compound	symmetry	case	functional	remark	result
famatinite In0.25Ga0.75As	-	at 6 GPa	hybrid DFT (HSE06)	-	volume 22 Å³/atom
MoVTi2N2	Imm2	-	r2SCAN+rVV10	-	formation energy -1.1 eV/atom
Al3PdAg2Zr3	P-62m	-	DFT (PBEsol)	-	resistivity at 300 K 62 μΩ cm
Zn2AuZr	P4/mmm	-	hybrid DFT (HSE06)	-	lowest optical phonon at the zone centre (negative if imaginary) 83.94 cm⁻¹
AuTa3	Pm-3n	on the lattice of Hf3Au	DFT (r2SCAN)	-	lowest optical phonon at the zone centre (negative if imaginary) 55.63 cm⁻¹
AlGa6P3Sb4	R3m	-	PET-OMAD-S (machine-learned potential)	-	volume 25 Å³/atom
Nb3Ru6Mn2Fe	Immm	-	hybrid DFT (HSE06)	-	volume 15 Å³/atom
Zn3MgS3Se	Amm2	-3% biaxial strain in the (001) plane, other dimensions held	DFT (r2SCAN)	-	mean distance to the nearest neighbour 2.315 Å; shortest distance from Se to its first shell of neighbours 2.397 Å; longest distance from Se to its first shell of neighbours 2.408 Å
LiPd7	Fm-3m	-	PBEsol+DMFT	-	largest lasting moment of a d shell in the paramagnet 0.106 μB; largest instantaneous moment of a d shell 0.703 μB; mass enhancement of the quasiparticles 1.222
Ag2Li6B	Fm-3m	on the lattice of Pd6Ag2B	DFT (r2SCAN)	-	density of states within about 0.2 eV of the Fermi level 0.384 states/eV per atom
TiNbMoSi5	P4/mmm	on the lattice of TiNbMoAl5	HSEsol	-	calculated band gap 0.0 eV
GaRhBr6	C2	-	r2SCAN+D3(BJ)	doubtful	hole mass (harmonic mean over directions) 1.896 m_e
ordered CdS0.75Se0.25	I4/mmm	+2% uniaxial strain along [100], other dimensions held	DFT (r2SCAN)	-	energy relative to the unstrained cell 3.180 meV/atom; uniaxial stress, positive in tension 2.328 GPa
Zn5MgSe2Te4	P3m1	-	DFT (PBEsol)	-	volume 27 Å³/atom
MgK2GeSe2S2	C2	-	DFT (PBEsol)	-	electron effective mass 0.58 m_e
Ga2S2Te	Cc	-	vdW-DF-cx	-	volume 25 Å³/atom
HfAg2BaSeS3	P1	-	DFT (PBEsol)	-	bulk modulus 38 GPa
C6Br4O6Ru2	C2/m	at 0.5 GPa	r2SCAN+D3(BJ)	-	calculated band gap 2.6 eV
In4GaAs3Sb2	R3m	+1.5% biaxial strain in the (11-20) plane, other dimensions held	DFT (r2SCAN)	-	lowest optical phonon at the zone centre (negative if imaginary) 28.40 cm⁻¹
RhMnCaP2	I-4m2	-	DFT (PBEsol)	-	density of states within about 0.2 eV of the Fermi level 0.431 states/eV per atom; shear modulus (Hill average) 88.45 GPa; Young's modulus (Hill average) 212.5 GPa; elastic constant C11 283.6 GPa; elastic constant C12 95.56 GPa; elastic constant C13 60.68 GPa
Ga5N3O3	Pmm2	-	hybrid DFT (HSE06)	-	volume 12 Å³/atom
Na2In2S3Se	C2	-	hybrid DFT (HSE06)	-	volume 28 Å³/atom
AlGaB2N4	R3m	+1% biaxial strain in the (0001) plane	DFT (PBEsol)	-	volume 9 Å³/atom
CoCrLa2O6	R-3	-	r2SCAN+rVV10	-	volume 12 Å³/atom
Al3Pt	Pmmn	-	rSCAN	-	density of states within about 0.2 eV of the Fermi level 0.389 states/eV per atom
Mg3Ir2RhIn3	P-62m	-	hybrid DFT (HSE06)	-	calculated band gap 0.0 eV
GaAl2As3	P3m1	+1% biaxial strain in the (10-10) plane	DFT (r2SCAN)	-	volume 23 Å³/atom
LiI	P-3m1	+0.5% uniaxial strain along [1-100]	vdW-DF2	-	energy relative to the unstrained cell 0.031 meV/atom; uniaxial stress, positive in tension 0.072 GPa
CuBa2O3	Immm	-0.75% biaxial strain in the (001) plane	DFT (r2SCAN)	-	volume 17 Å³/atom
PdPt3	Cmmm	on the lattice of Pt3Cu	DFT (r2SCAN)	-	mean distance to the nearest neighbour 2.723 Å; mean distance from the Pd site to its 12 nearest neighbours 2.735 Å
Ag2Au2CaBa	P-3m1	-	DFT (PBEsol)	without LO-TO splitting	highest zone-center phonon 180 cm-1
Sn2Si3C4Ge	R3m	-	DFT (LDA)	-	formation energy 0.5 eV/atom